Calculated properties

| Compound | Space group | Functional | Volume [Å³ per atom] |
|---|---|---|---|
| triclinic Ni4PtPd3Fe6 | P1 | EAM (force field) | 12 |